Relaxed structures from a DFT study of Ti on Ge's site at the 30° Shockley partial in Ge (Fd-3m)

They can include metastable forms and reference structures, such as a clean host or a free molecule. Learned potentials proposed many of the starting structures, and made any amorphous part.

The defect in the perfect supercell (Ge575Ti, charge -1, net moment 1 μB), relaxed in r2SCAN:
576
Lattice="20.8635 -19.6703 0 20.8635 19.6703 0 0 0 16.0607" pbc="T T T"
Ge 20.863 -17.213 -0.001
Ge 23.18 -16.394 0.001
Ge 16.227 -13.933 -0.001
Ge 23.18 -13.935 0.002
Ge 18.545 -13.113 0
Ge 25.496 -13.116 0.003
Ge 11.59 -10.655 -0.001
Ge 18.545 -10.655 0.001
Ge 25.497 -10.657 0.004
Ge 13.908 -9.835 -0.001
Ge 20.863 -9.835 0.001
Ge 27.812 -9.838 0.005
Ge 13.909 -7.376 -0.001
Ge 20.862 -7.377 0.001
Ge 27.786 -7.378 0.026
Ge 9.273 -6.556 -0.001
Ge 16.226 -6.557 0
Ge 23.179 -6.558 0.002
Ge 30.096 -6.578 0.003
Ge 9.273 -4.098 -0.001
Ge 16.228 -4.099 0.001
Ge 23.184 -4.099 0.001
Ge 4.634 -3.279 -0.001
Ge 11.591 -3.278 0
Ge 18.546 -3.28 0.001
Ge 25.502 -3.281 0
Ge 4.635 -0.821 -0.001
Ge 11.591 -0.82 0.001
Ge 18.547 -0.822 0.001
Ge 25.502 -0.822 0
Ge 32.446 -0.809 0.008
Ge 6.953 -0.001 0
Ge 13.909 0.001 0.001
Ge 20.864 -0.001 0
Ge 6.954 2.457 0.001
Ge 13.909 2.459 0.001
Ge 20.864 2.458 0
Ge 27.818 2.457 -0.001
Ge 9.272 3.277 0.003
Ge 16.228 3.277 0.001
Ge 23.182 3.278 -0.001
Ge 9.273 5.734 0.002
Ge 16.226 5.735 0.001
Ge 23.181 5.737 -0.001
Ge 11.591 6.561 0.003
Ge 18.543 6.558 0.001
Ge 25.499 6.557 -0.001
Ge 11.594 9.017 0.001
Ge 25.499 9.016 -0.002
Ge 13.924 9.82 0.04
Ge 20.86 9.836 -0.001
Ge 27.816 9.837 -0.002
Ge 13.932 12.264 0.038
Ge 16.231 13.103 0.012
Ge 20.861 19.668 -0.001
Ge 19.702 -16.394 2.007
Ge 19.703 -13.935 2.008
Ge 26.66 -13.934 2.009
Ge 15.067 -13.113 2.007
Ge 22.02 -13.115 2.009
Ge 15.067 -10.655 2.007
Ge 22.02 -10.657 2.01
Ge 28.979 -10.654 2.01
Ge 10.431 -9.834 2.006
Ge 17.385 -9.835 2.008
Ge 24.336 -9.837 2.011
Ge 10.433 -7.376 2.006
Ge 17.385 -7.377 2.008
Ge 24.323 -7.378 2.019
Ge 31.295 -7.374 2.005
Ge 12.75 -6.556 2.007
Ge 19.703 -6.558 2.009
Ge 26.633 -6.558 2.024
Ge 33.628 -6.578 2.021
Ge 5.795 -4.097 2.006
Ge 12.75 -4.098 2.007
Ge 19.705 -4.1 2.008
Ge 26.66 -4.099 2.01
Ge 33.61 -4.113 1.994
Ge 8.113 -3.278 2.007
Ge 15.068 -3.278 2.008
Ge 22.023 -3.28 2.009
Ge 28.982 -3.284 2.001
Ge 35.926 -3.285 1.998
Ge 1.159 -0.821 2.006
Ge 8.114 -0.82 2.008
Ge 15.068 -0.82 2.008
Ge 22.024 -0.821 2.008
Ge 28.977 -0.823 2.007
Ge 35.928 -0.826 2.002
Ge 3.476 0 2.007
Ge 10.432 -0.001 2.009
Ge 17.387 -0.002 2.008
Ge 24.342 -0.001 2.007
Ge 31.291 0.013 2.01
Ge 38.246 -0.003 2.003
Ge 3.477 2.458 2.008
Ge 10.432 2.457 2.01
Ge 17.387 2.456 2.009
Ge 24.341 2.457 2.007
Ge 31.291 2.468 2.009
Ge 38.248 2.455 2.005
Ge 5.795 3.278 2.009
Ge 12.75 3.277 2.01
Ge 19.704 3.278 2.008
Ge 26.659 3.278 2.006
Ge 33.612 3.28 2.005
Ge 12.75 5.734 2.01
Ge 19.703 5.737 2.007
Ge 26.658 5.737 2.006
Ge 33.612 5.737 2.006
Ge 15.076 6.533 2.023
Ge 8.114 6.558 2.009
Ge 22.021 6.557 2.007
Ge 28.976 6.559 2.005
Ge 15.074 8.98 2.027
Ge 22.021 9.016 2.006
Ge 28.976 9.017 2.006
Ge 10.433 9.837 2.008
Ge 17.383 9.833 2.009
Ge 24.339 9.836 2.006
Ge 17.403 12.295 2.009
Ge 24.342 12.294 2.005
Ge 19.716 13.112 2.012
Ge 26.659 13.115 2.005
Ge 19.702 15.571 2.002
Ge 22.02 16.391 2.005
Ge 20.862 -17.213 4.014
Ge 23.18 -16.392 4.015
Ge 16.225 -13.935 4.014
Ge 23.182 -13.934 4.016
Ge 18.543 -13.115 4.015
Ge 25.5 -13.113 4.017
Ge 11.59 -10.654 4.014
Ge 18.543 -10.656 4.016
Ge 25.5 -10.654 4.018
Ge 13.908 -9.834 4.015
Ge 20.86 -9.836 4.017
Ge 27.818 -9.834 4.018
Ge 13.908 -7.376 4.015
Ge 20.855 -7.378 4.021
Ge 27.816 -7.375 4.019
Ge 9.274 -6.556 4.013
Ge 16.225 -6.557 4.015
Ge 23.17 -6.557 4.024
Ge 30.138 -6.56 4.013
Ge 9.273 -4.098 4.014
Ge 16.227 -4.099 4.016
Ge 23.181 -4.099 4.017
Ge 30.137 -4.1 4.013
Ge 37.086 -4.101 4.008
Ge 4.636 -3.278 4.014
Ge 11.591 -3.278 4.015
Ge 18.546 -3.281 4.015
Ge 25.5 -3.279 4.016
Ge 32.458 -3.284 4.003
Ge 4.637 -0.819 4.015
Ge 11.592 -0.82 4.016
Ge 18.547 -0.823 4.015
Ge 25.5 -0.82 4.016
Ge 32.452 -0.823 4.01
Ge 39.406 -0.823 4.012
Ge 6.955 0.001 4.016
Ge 13.91 -0.001 4.017
Ge 20.864 -0.001 4.015
Ge 27.818 -0.001 4.014
Ge 34.77 -0.003 4.01
Ge 6.956 2.459 4.016
Ge 13.91 2.456 4.018
Ge 20.864 2.457 4.015
Ge 27.817 2.458 4.014
Ge 34.77 2.456 4.012
Ge 9.273 3.28 4.017
Ge 16.232 3.266 4.022
Ge 23.182 3.278 4.014
Ge 30.133 3.285 4.015
Ge 37.088 3.277 4.013
Ge 9.274 5.738 4.017
Ge 16.233 5.72 4.027
Ge 23.181 5.737 4.013
Ge 30.133 5.742 4.015
Ge 11.593 6.558 4.018
Ge 18.547 6.555 4.017
Ge 25.499 6.557 4.013
Ge 32.453 6.558 4.013
Ge 11.59 9.017 4.017
Ge 18.545 9.015 4.015
Ge 25.5 9.016 4.013
Ge 13.912 9.831 4.02
Ge 20.864 9.834 4.016
Ge 27.817 9.838 4.012
Ge 13.903 12.292 4.03
Ge 20.874 12.293 4.017
Ge 27.821 12.296 4.011
Ge 16.225 13.11 4.009
Ge 23.189 13.114 4.016
Ge 23.182 15.572 4.013
Ge 18.542 16.388 4.011
Ge 20.861 19.669 4.013
Ge 19.702 -16.393 6.022
Ge 19.704 -13.935 6.022
Ge 26.661 -13.932 6.024
Ge 15.066 -13.114 6.021
Ge 22.021 -13.114 6.023
Ge 15.066 -10.655 6.022
Ge 22.022 -10.655 6.024
Ge 28.979 -10.652 6.027
Ge 10.431 -9.833 6.021
Ge 17.384 -9.836 6.023
Ge 24.34 -9.835 6.025
Ge 10.432 -7.375 6.022
Ge 17.38 -7.377 6.024
Ge 24.34 -7.376 6.026
Ge 31.293 -7.373 6.027
Ge 12.749 -6.556 6.023
Ge 19.696 -6.558 6.025
Ge 26.659 -6.558 6.027
Ge 33.614 -6.557 6.022
Ge 5.797 -4.097 6.021
Ge 12.75 -4.098 6.023
Ge 19.704 -4.099 6.024
Ge 26.661 -4.099 6.024
Ge 33.609 -4.098 6.018
Ge 8.114 -3.277 6.022
Ge 15.068 -3.279 6.024
Ge 22.022 -3.279 6.024
Ge 28.981 -3.281 6.023
Ge 35.93 -3.282 6.018
Ge 1.159 -0.82 6.021
Ge 8.115 -0.819 6.023
Ge 15.069 -0.821 6.024
Ge 22.022 -0.82 6.023
Ge 28.977 -0.822 6.021
Ge 35.928 -0.823 6.019
Ge 3.477 0.001 6.022
Ge 10.433 0.001 6.024
Ge 17.389 -0.008 6.025
Ge 24.34 0 6.023
Ge 31.295 0 6.018
Ge 38.247 -0.003 6.02
Ge 17.391 2.447 6.027
Ge 3.478 2.459 6.023
Ge 10.433 2.46 6.024
Ge 24.34 2.459 6.022
Ge 31.293 2.459 6.019
Ge 38.248 2.456 6.021
Ge 5.796 3.28 6.024
Ge 12.751 3.279 6.025
Ge 19.706 3.276 6.024
Ge 26.658 3.279 6.021
Ge 33.611 3.278 6.02
Ge 12.751 5.738 6.026
Ge 19.706 5.735 6.024
Ge 26.658 5.738 6.021
Ge 33.611 5.737 6.021
Ge 8.115 6.559 6.025
Ge 15.07 6.554 6.026
Ge 22.024 6.555 6.022
Ge 28.973 6.565 6.019
Ge 15.067 9.014 6.029
Ge 22.024 9.014 6.022
Ge 28.975 9.021 6.02
Ge 10.435 9.837 6.027
Ge 17.386 9.835 6.023
Ge 24.342 9.835 6.021
Ge 17.387 12.295 6.017
Ge 24.352 12.294 6.019
Ge 19.707 13.113 6.019
Ge 26.666 13.115 6.02
Ge 19.704 15.572 6.019
Ge 22.022 16.391 6.02
Ge 20.863 -17.212 8.029
Ge 23.181 -16.391 8.03
Ge 16.226 -13.934 8.029
Ge 23.183 -13.933 8.031
Ge 18.543 -13.114 8.03
Ge 25.5 -13.112 8.032
Ge 11.59 -10.653 8.029
Ge 18.544 -10.656 8.03
Ge 25.502 -10.653 8.033
Ge 13.907 -9.834 8.03
Ge 20.862 -9.836 8.031
Ge 27.82 -9.833 8.036
Ge 13.907 -7.376 8.031
Ge 20.858 -7.377 8.03
Ge 27.82 -7.374 8.035
Ge 9.274 -6.556 8.03
Ge 16.224 -6.557 8.032
Ge 23.174 -6.557 8.029
Ge 30.142 -6.559 8.042
Ge 9.273 -4.098 8.03
Ge 16.227 -4.099 8.032
Ge 23.182 -4.098 8.031
Ge 30.138 -4.099 8.032
Ge 37.088 -4.098 8.028
Ge 4.637 -3.277 8.028
Ge 11.591 -3.278 8.031
Ge 18.546 -3.281 8.033
Ge 25.501 -3.279 8.031
Ge 32.457 -3.279 8.031
Ge 4.638 -0.818 8.029
Ge 11.592 -0.82 8.031
Ge 18.547 -0.824 8.034
Ge 25.5 -0.82 8.029
Ge 32.451 -0.819 8.026
Ge 39.408 -0.821 8.028
Ge -0.001 -0.001 8.028
Ge 6.955 0.002 8.03
Ge 13.91 0 8.032
Ge 20.864 -0.001 8.032
Ge 27.818 -0.001 8.029
Ge 34.771 -0.001 8.027
Ge 6.956 2.46 8.031
Ge 13.91 2.458 8.033
Ge 20.864 2.457 8.032
Ge 27.817 2.459 8.028
Ge 34.771 2.458 8.027
Ge 9.274 3.281 8.032
Ge 16.231 3.271 8.03
Ge 23.182 3.278 8.031
Ge 30.131 3.29 8.021
Ge 37.089 3.278 8.028
Ge 9.275 5.74 8.034
Ge 16.231 5.727 8.029
Ge 23.182 5.736 8.031
Ge 30.132 5.745 8.024
Ge 11.593 6.561 8.034
Ge 18.547 6.556 8.03
Ge 25.499 6.557 8.03
Ge 32.453 6.559 8.028
Ge 11.592 9.02 8.038
Ge 18.545 9.015 8.031
Ge 25.5 9.016 8.03
Ge 13.912 9.838 8.037
Ge 20.865 9.835 8.028
Ge 27.817 9.838 8.03
Ge 13.908 12.3 8.015
Ge 20.88 12.294 8.019
Ge 27.82 12.296 8.03
Ge 16.231 13.113 8.025
Ge 23.193 13.114 8.023
Ge 23.184 15.573 8.027
Ge 18.544 16.39 8.027
Ge 19.703 -16.392 10.037
Ge 19.704 -13.934 10.037
Ge 26.661 -13.931 10.04
Ge 15.067 -13.111 10.036
Ge 22.021 -13.114 10.038
Ge 15.067 -10.654 10.037
Ge 22.022 -10.655 10.039
Ge 28.982 -10.65 10.044
Ge 10.431 -9.834 10.037
Ge 17.385 -9.835 10.038
Ge 24.34 -9.835 10.04
Ge 10.432 -7.376 10.038
Ge 17.385 -7.376 10.039
Ge 24.331 -7.377 10.035
Ge 12.749 -6.556 10.039
Ge 19.703 -6.558 10.04
Ge 26.645 -6.557 10.035
Ge 33.638 -6.564 10.024
Ge 5.795 -4.097 10.037
Ge 12.75 -4.098 10.039
Ge 19.706 -4.1 10.04
Ge 26.662 -4.098 10.038
Ge 33.61 -4.099 10.04
Ge 8.113 -3.278 10.037
Ge 15.068 -3.278 10.039
Ge 22.024 -3.279 10.039
Ge 28.983 -3.281 10.044
Ge 35.93 -3.281 10.037
Ge 1.161 -0.819 10.036
Ge 8.114 -0.819 10.038
Ge 15.069 -0.82 10.04
Ge 22.024 -0.821 10.039
Ge 28.978 -0.82 10.035
Ge 35.93 -0.822 10.035
Ge 3.478 0.001 10.037
Ge 10.432 0.001 10.039
Ge 17.387 -0.001 10.04
Ge 24.342 -0.001 10.039
Ge 31.287 0.024 10.021
Ge 38.248 -0.001 10.036
Ge 3.479 2.46 10.037
Ge 10.433 2.459 10.039
Ge 17.387 2.457 10.04
Ge 24.341 2.458 10.038
Ge 31.289 2.476 10.026
Ge 38.249 2.458 10.036
Ge 5.796 3.28 10.039
Ge 12.75 3.28 10.04
Ge 19.705 3.278 10.039
Ge 26.659 3.278 10.037
Ge 33.612 3.283 10.034
Ge 12.75 5.739 10.043
Ge 19.703 5.737 10.039
Ge 26.658 5.737 10.037
Ge 33.612 5.74 10.035
Ge 15.074 6.546 10.034
Ge 8.116 6.561 10.042
Ge 22.022 6.557 10.038
Ge 28.976 6.559 10.036
Ge 15.072 8.999 10.038
Ge 22.021 9.016 10.038
Ge 28.976 9.017 10.037
Ge 10.437 9.842 10.048
Ge 17.387 9.838 10.036
Ge 24.34 9.836 10.037
Ge 17.42 12.299 10.019
Ge 24.342 12.294 10.036
Ge 19.728 13.114 10.022
Ge 26.659 13.115 10.037
Ge 19.707 15.573 10.035
Ge 22.023 16.393 10.035
Ge 31.307 -7.369 10.051
Ge 20.864 -17.211 12.044
Ge 23.181 -16.392 12.045
Ge 16.227 -13.931 12.043
Ge 23.182 -13.933 12.045
Ge 18.545 -13.112 12.045
Ge 25.499 -13.113 12.047
Ge 11.59 -10.654 12.044
Ge 18.546 -10.654 12.045
Ge 25.502 -10.654 12.047
Ge 13.908 -9.835 12.045
Ge 20.863 -9.835 12.047
Ge 13.909 -7.376 12.046
Ge 20.863 -7.377 12.047
Ge 27.805 -7.372 12.037
Ge 9.272 -6.556 12.045
Ge 16.226 -6.557 12.046
Ge 23.18 -6.558 12.048
Ge 9.273 -4.097 12.045
Ge 16.228 -4.099 12.046
Ge 23.184 -4.099 12.046
Ge 30.151 -4.099 12.047
Ge 37.09 -4.102 12.044
Ge 4.635 -3.278 12.044
Ge 11.591 -3.277 12.046
Ge 18.546 -3.28 12.047
Ge 25.503 -3.281 12.047
Ge 32.46 -3.233 12.042
Ge 4.636 -0.82 12.045
Ge 11.591 -0.819 12.046
Ge 18.547 -0.822 12.047
Ge 25.502 -0.822 12.046
Ge 32.444 -0.789 12.019
Ge 39.411 -0.82 12.043
Ge 0 0.001 12.043
Ge 6.954 0 12.045
Ge 13.909 0.001 12.047
Ge 20.864 -0.001 12.046
Ge 27.821 -0.001 12.045
Ge 34.772 0.006 12.04
Ge 6.955 2.458 12.046
Ge 13.909 2.459 12.048
Ge 20.864 2.458 12.046
Ge 27.818 2.457 12.044
Ge 34.773 2.462 12.041
Ge 9.273 3.28 12.047
Ge 16.228 3.278 12.048
Ge 23.182 3.278 12.046
Ge 30.135 3.281 12.043
Ge 37.091 3.282 12.043
Ge 9.274 5.738 12.049
Ge 16.226 5.736 12.049
Ge 23.181 5.737 12.045
Ge 30.135 5.739 12.044
Ge 11.591 6.568 12.05
Ge 18.543 6.559 12.046
Ge 25.499 6.557 12.045
Ge 32.453 6.558 12.044
Ge 18.541 9.018 12.047
Ge 25.499 9.016 12.045
Ge 13.92 9.836 12.034
Ge 20.86 9.836 12.044
Ge 27.817 9.837 12.044
Ge 13.942 12.284 12.008
Ge 20.864 12.295 12.044
Ge 27.818 12.295 12.044
Ge 16.245 13.103 12.007
Ge 23.182 13.113 12.044
Ge 23.181 15.572 12.044
Ge 18.541 16.39 12.042
Ge 27.819 -9.834 12.052
Ge 30.12 -6.564 12.055
Ge 11.592 9.027 12.061
Ge 33.617 -4.036 14.039
Ge 35.929 -3.241 14.042
Ge 35.953 -0.795 14.045
Ge 31.297 0.001 14.048
Ge 38.263 0.021 14.049
Ge 17.376 12.299 14.044
Ge 19.696 13.11 14.05
Ge 19.699 15.569 14.05
Ge 19.71 -16.383 14.052
Ge 19.708 -13.927 14.053
Ge 26.648 -13.947 14.055
Ge 15.067 -13.113 14.052
Ge 22.025 -13.11 14.054
Ge 15.068 -10.655 14.053
Ge 22.025 -10.652 14.054
Ge 28.961 -10.684 14.061
Ge 10.431 -9.834 14.052
Ge 17.386 -9.835 14.053
Ge 24.342 -9.834 14.055
Ge 31.259 -9.846 14.064
Ge 10.432 -7.376 14.052
Ge 17.385 -7.377 14.054
Ge 24.342 -7.375 14.055
Ge 31.238 -7.401 14.066
Ge 12.749 -6.556 14.053
Ge 19.703 -6.558 14.054
Ge 26.66 -6.559 14.058
Ti 33.607 -6.553 14.055
Ge 5.795 -4.097 14.052
Ge 12.75 -4.098 14.053
Ge 19.706 -4.099 14.054
Ge 26.665 -4.1 14.054
Ge 8.113 -3.277 14.053
Ge 15.068 -3.278 14.054
Ge 22.024 -3.28 14.054
Ge 28.985 -3.283 14.053
Ge 1.156 -0.824 14.051
Ge 8.114 -0.819 14.053
Ge 15.069 -0.82 14.054
Ge 22.024 -0.821 14.054
Ge 28.98 -0.824 14.052
Ge 3.473 -0.005 14.052
Ge 10.432 0.001 14.054
Ge 17.387 -0.001 14.054
Ge 24.343 -0.001 14.053
Ge 3.472 2.452 14.053
Ge 10.432 2.459 14.055
Ge 17.387 2.456 14.054
Ge 24.341 2.457 14.053
Ge 31.294 2.459 14.051
Ge 38.259 2.473 14.051
Ge 5.788 3.269 14.054
Ge 12.75 3.282 14.055
Ge 19.704 3.279 14.054
Ge 26.659 3.278 14.052
Ge 33.613 3.279 14.05
Ge 12.75 5.74 14.056
Ge 19.702 5.738 14.053
Ge 26.658 5.737 14.052
Ge 33.613 5.737 14.051
Ge 8.098 6.537 14.057
Ge 15.067 6.564 14.056
Ge 22.021 6.558 14.053
Ge 28.976 6.559 14.051
Ge 15.059 9.022 14.062
Ge 22.02 9.017 14.052
Ge 28.976 9.017 14.052
Ge 17.378 9.84 14.053
Ge 24.339 9.836 14.052
Ge 24.342 12.294 14.051
Ge 26.659 13.114 14.052
Ge 22.017 16.389 14.051
Ge 37.079 -4.103 16.046
Ge 30.142 -4.112 16.059
Ge 32.456 -3.261 16.05
Ge 39.408 -0.822 16.057
Ge 27.821 -0.002 16.059
Ge 34.772 -0.001 16.054
Ge 34.772 2.457 16.058
Ge 30.135 3.281 16.058
Ge 37.09 3.279 16.059
Ge 30.135 5.739 16.059
Ge 32.453 6.557 16.059
Ge 18.541 9.017 16.059
Ge 20.863 12.295 16.056
Ge 27.818 12.295 16.059
Ge 23.181 13.113 16.058
Ge 23.18 15.572 16.058
Ge 18.534 16.387 16.056
